Computed values

With r2SCAN+rVV10, we obtain for the reaction Si-H + CH3OH → Si-OCH3 + H2 of one molecule with one Si-H bond in hydrogenated amorphous silicon nitride (SiN:H) with 20% H (modelled as Si44N62H26) (at one 1.49 Å bond picked for a low product, with the attacked Si bonded to 1 H and 3 N, and the leaving H to 1 Si, in the product) (remark: the glass is a bond-switching model) a Si–O distance (attacked atom to the molecule's O) of 1.69 Å.
Calculations on the reaction Si-H + H2O → Si-OH + H2 of one molecule with one Si-H bond in non-crystalline SiC hydrogenated to 42 at.% H (cell formula Si40C44H60) (at one 1.49 Å bond picked for a low transition state, with the attacked Si bonded to H at 1.49, C at 1.86, C at 1.90 and C at 1.92 Å, and the leaving H to 1 Si, in the product) with r2SCAN+rVV10 (remark: the glass is a bond-switching model) yield a Si–O distance (attacked atom to the molecule's O) of 1.65 Å.
With r2SCAN+rVV10, we obtain for the reaction Si-CH3 + H2O → Si-OH + CH4 of one molecule with one Si-CH3 bond in low-k organosilicate glass (SiCOH) with a 1:1 CH3:Si ratio (Si22C22O33H66 supercell) (at one 1.83 Å bond picked for a low product, with the attacked Si bonded to 3 O and 1 C, and the leaving C to 3 H and 1 Si at angles of 108°, 111° and 113° to the bond, in the product) (remark: the glass is a bond-switching model) a Si–O distance (attacked atom to the molecule's O) of 1.62 Å.
Calculations on the reaction Si-CH3 + H2O → Si-OH + CH4 of one molecule with one Si-CH3 bond in methyl-terminated OSG (SiCOH) with Me/Si ≈ 0.67 (Si27C18O45H54 cell) (product geometry, one site chosen for a low TS energy (before reaction: bond length 1.83 Å, Si under attack bound to 3 O and 1 C, departing C bound to 3 H and 1 Si at 111°, 111° and 111° from the bond)) with r2SCAN+rVV10 (remark: the glass is a bond-switching model) yield a Si–O distance (attacked atom to the molecule's O) of 1.61 Å.
Calculations on the reaction Si-F + H2O → Si-OH + HF of one molecule with one Si-F bond in fluorosilicate glass (SiOF) with 7% F (modelled as Si36F8O68) (at one 1.59 Å bond picked for a low transition state, with the attacked Si bonded to 1 F and 3 O, and the leaving F to 1 Si, in the product) with r2SCAN+rVV10 (remark: the glass is a bond-switching model) yield a Si–O distance (attacked atom to the molecule's O) of 1.61 Å.
Calculations on the reaction Si-OH + H2O → Si-OH + H2O of one molecule with one Si-OH bond in amorphous SiO2 with one OH group to six Si (modelled as Si36O75H6) (at one 1.61 Å bond picked as typical, with the attacked Si bonded to 4 O, and the leaving O to 1 H and 1 Si at an angle of 127° to the bond, in the product) with r2SCAN+rVV10 (remark: the glass is a bond-switching model) yield a Si–O distance (attacked atom to the molecule's O) of 1.61 Å.
Calculations on the reaction Si-CH3 + CH3OH → Si-OCH3 + CH4 of one molecule with one Si-CH3 bond in hydrogenated amorphous SiCN with 39 atomic percent hydrogen (simulated as Si36N22C28H54) (at one 1.87 Å bond picked as typical, with the attacked Si bonded to 1 H and 3 C, and the leaving C to 3 H and 1 Si at angles of 105°, 113° and 114° to the bond, in the product) with r2SCAN+rVV10 (remark: the glass is a bond-switching model) yield a Si–O distance (attacked atom to the molecule's O) of 1.65 Å.